Calculated properties

crystal & symmetry & theory & DOS within ~0.4 eV of EF [states/eV per atom] \\
\hline
Hf₃VN₄ & R3̄m, No. 166 & r2SCAN+D3(BJ) & 0.409 \\